## ScTi3N4 [Cmmm]
DFT-r2SCAN results
rigidity modulus: 194 GPa
Young's modulus (Y): 471 GPa